Relaxed structures from a DFT study of Cl at the coincidence interface of Ru(0001) with Ta-terminated WC-type TaN(0001)

They can include metastable forms and reference structures, such as a clean host or a free molecule. Learned potentials proposed many of the starting structures, and made any amorphous part.

A periodic cell (ClN39Ru95Ta52), relaxed in r2SCAN with the first 42 atoms held:
187
Lattice="10.8172 0 0 -5.4086 9.368 0 -5.4086 3.1227 23.8692" pbc="T T T"
Ru -0.046 1.542 0.071
Ru 8.016 1.461 0.108
Ru 2.66 1.69 0.108
Ru -1.348 3.868 0.1
Ru 1.404 4 0.096
Ru -2.651 6.147 0.096
Ru -0.004 6.244 0.089
Ru 5.537 6.213 0.108
Ru 2.725 6.268 0.1
Ru -4.056 8.632 0.071
Ru -1.39 8.596 0.1
Ru 1.235 8.585 0.096
Ru 4.089 8.559 0.071
Ru 5.303 1.584 0.248
Ru 6.787 3.802 0.248
Ru 4.124 3.978 0.248
N 0.848 2.87 20.222
N -6.237 6.509 20.219
N -3.352 7.193 20.222
N 2.492 8.669 20.222
N -5.413 9.367 20.196
N -2.526 10.082 20.219
N -7.475 11.509 20.219
N 3.747 3.616 20.254
N -4.156 4.309 20.254
N -1.231 5.017 20.259
N 1.672 5.795 20.259
N -0.453 7.92 20.259
N 0.396 10.807 20.254
Ta 5.404 3.121 21.706
Ta -2.441 3.787 21.707
Ta 0.52 4.522 21.709
Ta 3.342 5.363 21.707
Ta -4.619 5.99 21.709
Ta -1.757 6.651 21.709
Ta 1.225 7.559 21.709
Ta -6.657 8.221 21.673
Ta -3.798 8.862 21.673
Ta -0.914 9.583 21.707
Ta -8.734 10.367 21.709
Ta -5.783 11.017 21.673
Ta -2.886 11.743 21.709
Ru 0.001 4.675 2.222
Ru -1.355 7.027 2.226
Ru 1.362 7.023 2.218
Ru 4.105 7.017 2.25
Ru -5.405 9.362 2.237
Ru -1.377 2.302 2.253
Ru 1.325 2.344 2.264
Ru 6.756 2.294 2.322
Ru 4.025 2.36 2.322
Ru -2.688 4.662 2.275
Ru 2.717 4.7 2.267
Ru 5.453 4.698 2.321
Ru -4.03 7.045 2.26
Ru 2.714 9.333 2.26
Ru -2.721 9.403 2.254
Ru -0.023 9.364 2.271
Ru 1.359 3.898 4.347
Ru 0.006 6.244 4.332
Ru 0.001 1.546 4.371
Ru 8.117 1.527 4.377
Ru 2.692 1.562 4.383
Ru 5.408 1.55 4.409
Ru -1.339 3.887 4.375
Ru 4.067 3.902 4.405
Ru 6.774 3.884 4.404
Ru -2.69 6.247 4.369
Ru 2.723 6.242 4.357
Ru 5.429 6.251 4.385
Ru -4.046 8.587 4.372
Ru -1.351 8.582 4.367
Ru 1.355 8.569 4.36
Ru 4.069 8.568 4.375
Ru -1.342 2.283 6.499
Ru 1.345 2.338 6.545
Ru 4.063 2.322 6.544
Ru 6.774 2.324 6.547
Ru -2.715 4.711 6.492
Ru 0.038 4.691 6.46
Ru 2.714 4.665 6.517
Ru 5.417 4.676 6.545
Ru -4.035 7.028 6.534
Ru -1.335 7.03 6.514
Ru 1.384 7.006 6.5
Ru 4.081 7.005 6.539
Ru 2.714 9.335 6.541
Ru -5.399 9.354 6.527
Ru -2.695 9.37 6.527
Ru 0.022 9.354 6.528
Cl -1.726 3.639 8.386
Ru 1.352 3.864 8.618
Ru 2.743 6.194 8.63
Ru 0.026 6.264 8.584
Ru 1.385 8.517 8.633
Ru -1.327 8.617 8.63
Ru 8.096 1.437 8.719
Ru 0.026 1.479 8.672
Ru 5.426 1.542 8.674
Ru 2.688 1.563 8.666
Ru 4.055 3.869 8.659
Ru 6.727 3.912 8.695
Ru 5.453 6.235 8.672
Ru -2.697 6.335 8.667
Ru -4.055 8.595 8.656
Ru 4.077 8.55 8.667
Ru -0.27 4.61 10.535
Ru 1.365 6.819 10.715
Ru -1.241 7.081 10.695
Ru 4.098 2.321 10.825
Ru 1.233 2.379 10.809
Ru 6.73 2.363 10.848
Ru 2.673 4.573 10.753
Ru 5.35 4.605 10.82
Ru 4.11 6.929 10.827
Ru -3.976 7.112 10.83
Ru -2.662 9.42 10.834
Ru 0.084 9.355 10.778
Ru -2.837 4.825 10.935
Ru 2.696 9.171 10.853
Ru -5.426 9.342 10.856
Ru -1.434 2.308 10.956
Ta 0.508 4.573 12.969
Ta 2.498 2.382 13.069
Ta 5.389 3.123 13.099
Ta -2.467 3.799 13.108
Ta 3.31 5.379 13.068
Ta -4.645 6.004 13.08
Ta -1.791 6.681 13.099
Ta 1.198 7.574 13.085
Ta -6.678 8.218 13.101
Ta -3.806 8.871 13.101
Ta -0.92 9.59 13.079
Ta 2.08 10.362 13.081
Ta -5.784 10.996 13.106
N 0.834 2.893 14.536
N 3.731 3.622 14.528
N -4.17 4.32 14.541
N -1.247 5.036 14.515
N 1.644 5.803 14.512
N -0.468 7.925 14.536
N 0.388 10.812 14.539
N -2.075 2.14 14.573
N 4.557 6.515 14.567
N -3.375 7.201 14.572
N 2.48 8.674 14.568
N -5.426 9.365 14.591
N -2.538 10.088 14.561
Ta 0.409 4.574 15.927
Ta 3.313 5.297 15.949
Ta 2.483 2.415 15.95
Ta 5.393 3.127 15.957
Ta -2.502 3.837 15.962
Ta -4.593 6.002 15.961
Ta -1.681 6.721 15.956
Ta 1.223 7.455 15.953
Ta -6.676 8.173 15.968
Ta -3.763 8.888 15.968
Ta -0.858 9.612 15.957
Ta 2.061 10.332 15.962
Ta -5.832 11.055 15.964
N 0.828 2.898 17.385
N 3.734 3.613 17.392
N -4.169 4.32 17.395
N -1.25 5.042 17.39
N 1.65 5.772 17.386
N -6.253 6.485 17.393
N -3.338 7.197 17.395
N -0.435 7.926 17.395
N 2.473 8.651 17.395
N -5.42 9.371 17.392
N -2.508 10.095 17.392
N 0.397 10.811 17.396
N -7.501 11.531 17.395
Ta 5.4 3.123 18.834
Ta -2.496 3.837 18.83
Ta 0.417 4.569 18.827
Ta 3.321 5.294 18.827
Ta -4.581 5.999 18.828
Ta -1.672 6.716 18.834
Ta 1.231 7.451 18.833
Ta -6.668 8.17 18.817
Ta -3.753 8.884 18.817
Ta -0.85 9.606 18.83
Ta -8.752 10.329 18.828
Ta -5.827 11.052 18.815
Ta -2.917 11.778 18.824

A periodic cell (ClN39Ru95Ta52), relaxed in r2SCAN with the first 42 atoms held:
187
Lattice="10.8172 0 0 -5.4086 9.368 0 -5.4086 3.1227 23.8692" pbc="T T T"
Ru -0.046 1.542 0.071
Ru 8.016 1.461 0.108
Ru 2.66 1.69 0.108
Ru -1.348 3.868 0.1
Ru 1.404 4 0.096
Ru -2.651 6.147 0.096
Ru -0.004 6.244 0.089
Ru 5.537 6.213 0.108
Ru 2.725 6.268 0.1
Ru -4.056 8.632 0.071
Ru -1.39 8.596 0.1
Ru 1.235 8.585 0.096
Ru 4.089 8.559 0.071
Ru 5.303 1.584 0.248
Ru 6.787 3.802 0.248
Ru 4.124 3.978 0.248
N 0.848 2.87 20.222
N -6.237 6.509 20.219
N -3.352 7.193 20.222
N 2.492 8.669 20.222
N -5.413 9.367 20.196
N -2.526 10.082 20.219
N -7.475 11.509 20.219
N 3.747 3.616 20.254
N -4.156 4.309 20.254
N -1.231 5.017 20.259
N 1.672 5.795 20.259
N -0.453 7.92 20.259
N 0.396 10.807 20.254
Ta 5.404 3.121 21.706
Ta -2.441 3.787 21.707
Ta 0.52 4.522 21.709
Ta 3.342 5.363 21.707
Ta -4.619 5.99 21.709
Ta -1.757 6.651 21.709
Ta 1.225 7.559 21.709
Ta -6.657 8.221 21.673
Ta -3.798 8.862 21.673
Ta -0.914 9.583 21.707
Ta -8.734 10.367 21.709
Ta -5.783 11.017 21.673
Ta -2.886 11.743 21.709
Ru -1.391 2.296 2.248
Ru -0.014 4.668 2.22
Ru -1.366 7.021 2.218
Ru 1.346 7.018 2.222
Ru -5.421 9.359 2.233
Ru -2.735 9.399 2.247
Ru 1.308 2.341 2.26
Ru 6.742 2.29 2.329
Ru 4.007 2.361 2.316
Ru -2.703 4.656 2.266
Ru 2.703 4.693 2.27
Ru 5.437 4.692 2.32
Ru -4.046 7.039 2.255
Ru 4.087 7.013 2.251
Ru 2.7 9.326 2.258
Ru -0.033 9.357 2.266
Ru -0.018 6.225 4.341
Ru -0.027 1.542 4.367
Ru 5.376 1.538 4.399
Ru 8.099 1.517 4.378
Ru 2.665 1.554 4.378
Ru -1.372 3.876 4.365
Ru 1.328 3.893 4.365
Ru 4.034 3.896 4.415
Ru 6.751 3.881 4.401
Ru -2.715 6.235 4.355
Ru 2.693 6.231 4.368
Ru 5.403 6.244 4.376
Ru -4.073 8.581 4.361
Ru -1.378 8.573 4.359
Ru 1.332 8.558 4.371
Ru 4.045 8.559 4.369
Ru -1.393 2.303 6.525
Ru 1.304 2.317 6.537
Ru 4.02 2.312 6.535
Ru 6.732 2.309 6.536
Ru -0.049 4.64 6.504
Ru 2.669 4.647 6.538
Ru -2.729 4.674 6.514
Ru 5.382 4.666 6.529
Ru -4.076 7.02 6.522
Ru -1.375 7.018 6.49
Ru 1.337 6.986 6.513
Ru 4.041 6.996 6.533
Ru -5.436 9.344 6.523
Ru -0.013 9.346 6.519
Ru 2.686 9.317 6.53
Ru -2.735 9.359 6.526
Ru 5.399 1.531 8.64
Ru 8.049 1.466 8.609
Ru -1.453 3.838 8.623
Ru 1.27 3.861 8.632
Ru 6.707 3.886 8.598
Ru -0.037 6.196 8.567
Ru 2.703 6.181 8.637
Ru 5.409 6.225 8.649
Ru -2.722 6.267 8.604
Ru 1.354 8.525 8.643
Ru -4.089 8.59 8.646
Ru -1.369 8.601 8.597
Ru -0.072 1.523 8.654
Ru 2.633 1.541 8.654
Ru 4.023 3.846 8.673
Ru 4.05 8.534 8.657
Ru -1.285 7.083 10.629
Ru -0.181 4.673 10.693
Ru 1.313 6.827 10.702
Ru -1.521 2.237 10.839
Ru 3.946 2.31 10.796
Ru 1.213 2.351 10.822
Ru 2.628 4.555 10.783
Ru 5.302 4.635 10.822
Ru -2.764 4.81 10.762
Ru 4.109 6.886 10.828
Ru -4.002 7.06 10.788
Ru -5.456 9.337 10.844
Ru 0.052 9.298 10.764
Ru -2.667 9.388 10.801
Ru 2.706 9.093 10.855
Cl 7.007 2.735 11.24
Ta 2.534 2.385 13.086
Ta 5.375 3.112 13.117
Ta -2.345 3.844 13.128
Ta 0.559 4.564 13.083
Ta 3.357 5.371 13.079
Ta -4.593 6.003 13.081
Ta -1.725 6.676 13.068
Ta 1.245 7.605 13.078
Ta -6.649 8.23 13.089
Ta -3.788 8.87 13.084
Ta -0.885 9.632 13.081
Ta 2.112 10.38 13.069
Ta -5.74 11.042 13.091
N 3.777 3.625 14.534
N -4.131 4.326 14.542
N -1.201 5.044 14.539
N 1.687 5.822 14.537
N -0.43 7.94 14.529
N 2.511 8.706 14.548
N -2.034 2.167 14.571
N 0.87 2.89 14.566
N 4.592 6.523 14.562
N -3.339 7.206 14.554
N -5.401 9.384 14.574
N -2.517 10.089 14.563
N 0.411 10.821 14.553
Ta 2.509 2.417 15.961
Ta 5.422 3.134 15.964
Ta -2.477 3.848 15.967
Ta 0.441 4.583 15.958
Ta 3.343 5.31 15.957
Ta -4.563 6.01 15.957
Ta -1.654 6.732 15.951
Ta 1.25 7.468 15.953
Ta -6.65 8.185 15.961
Ta -3.74 8.893 15.96
Ta -0.836 9.616 15.957
Ta 2.086 10.346 15.956
Ta -5.808 11.062 15.965
N 0.846 2.9 17.394
N 3.754 3.618 17.396
N -4.15 4.326 17.397
N -1.234 5.051 17.397
N 1.671 5.783 17.395
N -6.234 6.493 17.391
N -3.319 7.204 17.391
N -0.418 7.931 17.393
N 2.491 8.661 17.391
N -5.403 9.375 17.389
N -2.493 10.097 17.392
N 0.416 10.816 17.397
N -7.484 11.536 17.395
Ta 5.409 3.126 18.836
Ta -2.487 3.84 18.833
Ta 0.426 4.573 18.835
Ta 3.332 5.298 18.83
Ta -4.572 6.002 18.827
Ta -1.664 6.72 18.834
Ta 1.241 7.456 18.833
Ta -6.659 8.174 18.815
Ta -3.745 8.886 18.815
Ta -0.841 9.609 18.831
Ta -8.743 10.332 18.828
Ta -5.819 11.054 18.817
Ta -2.908 11.78 18.828

A periodic cell (ClN39Ru95Ta52), relaxed in r2SCAN with the first 42 atoms held:
187
Lattice="10.8172 0 0 -5.4086 9.368 0 -5.4086 3.1227 23.8692" pbc="T T T"
Ru -0.046 1.542 0.071
Ru 8.016 1.461 0.108
Ru 2.66 1.69 0.108
Ru -1.348 3.868 0.1
Ru 1.404 4 0.096
Ru -2.651 6.147 0.096
Ru -0.004 6.244 0.089
Ru 5.537 6.213 0.108
Ru 2.725 6.268 0.1
Ru -4.056 8.632 0.071
Ru -1.39 8.596 0.1
Ru 1.235 8.585 0.096
Ru 4.089 8.559 0.071
Ru 5.303 1.584 0.248
Ru 6.787 3.802 0.248
Ru 4.124 3.978 0.248
N 0.848 2.87 20.222
N -6.237 6.509 20.219
N -3.352 7.193 20.222
N 2.492 8.669 20.222
N -5.413 9.367 20.196
N -2.526 10.082 20.219
N -7.475 11.509 20.219
N 3.747 3.616 20.254
N -4.156 4.309 20.254
N -1.231 5.017 20.259
N 1.672 5.795 20.259
N -0.453 7.92 20.259
N 0.396 10.807 20.254
Ta 5.404 3.121 21.706
Ta -2.441 3.787 21.707
Ta 0.52 4.522 21.709
Ta 3.342 5.363 21.707
Ta -4.619 5.99 21.709
Ta -1.757 6.651 21.709
Ta 1.225 7.559 21.709
Ta -6.657 8.221 21.673
Ta -3.798 8.862 21.673
Ta -0.914 9.583 21.707
Ta -8.734 10.367 21.709
Ta -5.783 11.017 21.673
Ta -2.886 11.743 21.709
Ru -1.382 2.305 2.25
Ru -0.005 4.674 2.222
Ru -1.363 7.03 2.223
Ru 1.357 7.027 2.222
Ru 4.096 7.021 2.25
Ru -5.413 9.366 2.234
Ru -2.726 9.405 2.25
Ru 6.748 2.298 2.323
Ru 1.317 2.35 2.263
Ru 4.02 2.369 2.324
Ru -2.696 4.662 2.268
Ru 2.712 4.702 2.268
Ru 5.446 4.697 2.324
Ru -4.037 7.046 2.264
Ru 2.708 9.335 2.264
Ru -0.027 9.366 2.267
Ru -0.003 6.243 4.341
Ru 8.111 1.54 4.382
Ru -0.015 1.552 4.366
Ru 2.683 1.568 4.381
Ru 5.395 1.553 4.408
Ru -1.362 3.884 4.362
Ru 1.348 3.904 4.363
Ru 4.053 3.914 4.408
Ru 6.768 3.894 4.409
Ru -2.705 6.241 4.363
Ru 2.718 6.246 4.362
Ru 5.421 6.255 4.382
Ru -4.06 8.6 4.366
Ru -1.367 8.598 4.362
Ru 1.346 8.583 4.362
Ru 4.065 8.578 4.366
Ru -1.367 2.327 6.531
Ru 1.335 2.336 6.543
Ru 4.047 2.338 6.544
Ru 6.764 2.335 6.544
Ru -0.017 4.596 6.473
Ru -2.712 4.686 6.54
Ru 2.701 4.676 6.541
Ru 5.406 4.69 6.544
Ru -4.055 7.038 6.543
Ru 4.072 7.02 6.532
Ru -1.421 7.08 6.473
Ru 1.431 7.055 6.472
Ru -5.412 9.366 6.538
Ru -2.712 9.383 6.532
Ru 0.002 9.37 6.54
Ru 2.712 9.356 6.543
Cl 0 6.245 8.06
Ru -0.032 1.546 8.67
Ru 8.108 1.526 8.667
Ru 2.674 1.576 8.666
Ru 5.416 1.56 8.669
Ru -1.428 3.824 8.681
Ru 1.351 3.848 8.659
Ru 4.05 3.891 8.669
Ru 6.751 3.908 8.668
Ru 2.805 6.219 8.682
Ru -2.753 6.266 8.657
Ru 5.436 6.258 8.666
Ru -4.055 8.617 8.67
Ru 1.394 8.614 8.659
Ru 4.08 8.566 8.669
Ru -1.384 8.685 8.681
Ru -0.101 4.792 10.645
Ru 1.304 6.882 10.649
Ru -1.208 7.048 10.644
Ru -1.442 2.315 10.84
Ru 4.097 2.348 10.832
Ru 1.26 2.37 10.835
Ru 6.728 2.373 10.833
Ru 2.664 4.607 10.789
Ru 5.391 4.638 10.832
Ru -2.752 4.752 10.79
Ru 4.121 6.961 10.842
Ru -3.986 7.086 10.834
Ru 2.721 9.272 10.836
Ru 0.08 9.368 10.791
Ru -2.683 9.452 10.842
Ru -5.411 9.365 10.858
Ta 0.513 4.492 13.045
Ta -1.781 6.673 13.045
Ta 1.255 7.57 13.047
Ta 2.521 2.37 13.083
Ta 5.404 3.123 13.101
Ta -2.443 3.797 13.087
Ta 3.334 5.355 13.086
Ta -4.624 5.996 13.082
Ta -6.655 8.219 13.104
Ta -3.799 8.866 13.104
Ta -0.902 9.582 13.088
Ta 2.089 10.369 13.082
Ta -5.786 11.015 13.104
N 3.746 3.614 14.539
N -4.157 4.312 14.539
N -1.232 5.029 14.513
N 1.662 5.79 14.513
N -0.443 7.916 14.513
N 0.399 10.807 14.54
N -2.064 2.144 14.567
N 0.847 2.868 14.56
N 4.576 6.511 14.567
N -3.355 7.196 14.56
N 2.494 8.67 14.561
N -5.413 9.367 14.589
N -2.526 10.078 14.567
Ta 0.418 4.57 15.942
Ta -1.666 6.716 15.942
Ta 1.235 7.448 15.943
Ta 2.494 2.406 15.96
Ta 5.404 3.122 15.96
Ta -2.494 3.836 15.955
Ta 3.326 5.293 15.956
Ta -4.577 5.999 15.96
Ta -6.665 8.169 15.967
Ta -3.75 8.882 15.967
Ta -0.845 9.604 15.956
Ta 2.07 10.327 15.96
Ta -5.824 11.05 15.967
N 0.835 2.892 17.391
N 3.743 3.609 17.395
N -4.16 4.317 17.395
N -1.245 5.041 17.389
N 1.658 5.771 17.389
N -6.244 6.483 17.394
N -3.327 7.194 17.391
N -0.426 7.921 17.389
N 2.48 8.648 17.392
N -5.413 9.367 17.393
N -2.5 10.089 17.394
N 0.404 10.807 17.396
N -7.495 11.529 17.393
Ta 5.405 3.121 18.835
Ta -2.493 3.836 18.829
Ta 0.42 4.568 18.83
Ta 3.326 5.293 18.829
Ta -4.577 5.998 18.827
Ta -1.668 6.715 18.83
Ta 1.235 7.45 18.83
Ta -6.665 8.169 18.817
Ta -3.749 8.882 18.817
Ta -0.846 9.604 18.829
Ta -8.748 10.327 18.827
Ta -5.824 11.05 18.817
Ta -2.913 11.775 18.827

A periodic cell (ClN39Ru96Ta52), relaxed in r2SCAN with the first 42 atoms held:
188
Lattice="10.8172 0 0 -5.4086 9.368 0 -5.4086 3.1227 23.8692" pbc="T T T"
Ru -0.046 1.542 0.071
Ru 8.016 1.461 0.108
Ru 2.66 1.69 0.108
Ru -1.348 3.868 0.1
Ru 1.404 4 0.096
Ru -2.651 6.147 0.096
Ru -0.004 6.244 0.089
Ru 5.537 6.213 0.108
Ru 2.725 6.268 0.1
Ru -4.056 8.632 0.071
Ru -1.39 8.596 0.1
Ru 1.235 8.585 0.096
Ru 4.089 8.559 0.071
Ru 5.303 1.584 0.248
Ru 6.787 3.802 0.248
Ru 4.124 3.978 0.248
N 0.848 2.87 20.222
N -6.237 6.509 20.219
N -3.352 7.193 20.222
N 2.492 8.669 20.222
N -5.413 9.367 20.196
N -2.526 10.082 20.219
N -7.475 11.509 20.219
N 3.747 3.616 20.254
N -4.156 4.309 20.254
N -1.231 5.017 20.259
N 1.672 5.795 20.259
N -0.453 7.92 20.259
N 0.396 10.807 20.254
Ta 5.404 3.121 21.706
Ta -2.441 3.787 21.707
Ta 0.52 4.522 21.709
Ta 3.342 5.363 21.707
Ta -4.619 5.99 21.709
Ta -1.757 6.651 21.709
Ta 1.225 7.559 21.709
Ta -6.657 8.221 21.673
Ta -3.798 8.862 21.673
Ta -0.914 9.583 21.707
Ta -8.734 10.367 21.709
Ta -5.783 11.017 21.673
Ta -2.886 11.743 21.709
Ru -1.382 2.303 2.244
Ru -0.005 4.676 2.213
Ru -1.361 7.03 2.214
Ru 1.355 7.027 2.214
Ru 4.098 7.022 2.243
Ru -5.413 9.367 2.229
Ru -2.728 9.408 2.243
Ru 1.318 2.349 2.256
Ru 6.752 2.297 2.313
Ru 4.017 2.368 2.313
Ru -2.695 4.663 2.265
Ru 2.711 4.704 2.264
Ru 5.446 4.701 2.313
Ru -4.04 7.047 2.257
Ru 2.709 9.338 2.257
Ru -0.027 9.366 2.264
Ru 1.343 3.903 4.348
Ru -2.703 6.248 4.347
Ru -0.004 6.243 4.332
Ru -1.366 8.593 4.35
Ru 1.349 8.58 4.347
Ru 8.111 1.541 4.376
Ru -0.013 1.557 4.36
Ru 2.683 1.568 4.375
Ru 5.395 1.559 4.397
Ru -1.357 3.889 4.351
Ru 4.058 3.912 4.398
Ru 6.763 3.893 4.399
Ru 2.713 6.25 4.351
Ru 5.42 6.256 4.377
Ru -4.058 8.597 4.36
Ru 4.061 8.579 4.361
Ru -1.367 2.328 6.518
Ru 1.334 2.33 6.526
Ru 4.049 2.337 6.532
Ru 6.763 2.34 6.533
Ru -2.714 4.692 6.498
Ru -0.015 4.666 6.475
Ru 2.697 4.674 6.498
Ru 5.404 4.689 6.532
Ru -4.06 7.044 6.525
Ru -1.364 7.044 6.474
Ru 1.369 7.023 6.475
Ru 4.07 7.022 6.519
Ru -5.412 9.367 6.515
Ru -2.712 9.383 6.518
Ru 0.008 9.37 6.499
Ru 2.718 9.359 6.527
Ru -0.003 6.244 8.503
Ru 5.415 1.553 8.649
Ru -1.41 3.883 8.589
Ru 1.342 3.873 8.58
Ru 4.042 3.897 8.648
Ru 6.759 3.915 8.648
Ru 2.746 6.206 8.589
Ru -2.728 6.266 8.58
Ru -1.343 8.643 8.589
Ru 1.379 8.594 8.58
Ru -0.029 1.55 8.655
Ru 8.115 1.539 8.662
Ru 2.681 1.566 8.661
Ru 5.422 6.258 8.661
Ru -4.055 8.614 8.654
Ru 4.076 8.569 8.655
Ru -0.041 4.631 10.543
Ru 1.414 7.018 10.544
Ru -1.381 7.085 10.544
Ru -1.432 2.373 10.835
Ru 4.092 2.359 10.788
Ru 6.723 2.365 10.789
Ru 2.654 4.612 10.785
Ru 5.402 4.641 10.788
Ru -2.743 4.759 10.783
Ru 4.067 6.942 10.836
Ru -5.41 9.367 10.819
Ru -2.641 9.419 10.835
Ru 0.083 9.36 10.785
Ru 1.246 2.37 10.857
Ru -3.982 7.099 10.855
Ru 2.728 9.264 10.856
Cl -0.003 6.245 12.237
Ta 2.602 2.314 13.084
Ta 5.404 3.122 13.097
Ta -2.475 3.813 13.099
Ta 0.6 4.191 13.057
Ta 3.335 5.32 13.099
Ta -4.712 5.952 13.084
Ta -2.085 6.742 13.056
Ta 1.471 7.795 13.057
Ta -6.604 8.217 13.109
Ta -3.822 8.909 13.109
Ta -0.873 9.597 13.099
Ta 2.097 10.466 13.084
Ta -5.812 10.971 13.109
N -1.298 5.01 14.535
N 1.712 5.739 14.536
N -0.424 7.982 14.535
N -2.062 2.151 14.59
N 0.853 2.809 14.614
N 3.752 3.596 14.556
N -4.176 4.315 14.556
N 4.57 6.508 14.59
N -3.407 7.218 14.613
N 2.541 8.704 14.614
N -5.413 9.367 14.624
N -2.52 10.072 14.589
N 0.41 10.821 14.556
Ta 0.414 4.566 15.936
Ta -1.665 6.721 15.936
Ta 1.24 7.444 15.936
Ta 2.5 2.393 15.977
Ta 5.404 3.121 15.969
Ta -2.499 3.842 15.966
Ta 3.323 5.284 15.966
Ta -4.591 6.001 15.977
Ta -6.659 8.171 15.986
Ta -3.754 8.884 15.986
Ta -0.836 9.605 15.966
Ta 2.079 10.338 15.977
Ta -5.825 11.044 15.986
N 0.836 2.89 17.401
N 3.742 3.606 17.406
N -4.162 4.318 17.406
N -1.245 5.045 17.387
N 1.654 5.768 17.387
N -6.248 6.482 17.406
N -3.329 7.194 17.401
N -0.421 7.918 17.387
N 2.481 8.649 17.401
N -5.413 9.367 17.407
N -2.497 10.085 17.406
N 0.407 10.808 17.406
N -7.493 11.532 17.406
Ta 5.405 3.121 18.84
Ta -2.493 3.837 18.834
Ta 0.42 4.568 18.829
Ta 3.325 5.292 18.834
Ta -4.577 5.997 18.834
Ta -1.667 6.715 18.829
Ta 1.236 7.449 18.829
Ta -6.666 8.168 18.824
Ta -3.748 8.881 18.824
Ta -0.844 9.603 18.834
Ta -8.748 10.327 18.834
Ta -5.824 11.051 18.824
Ta -2.913 11.775 18.834
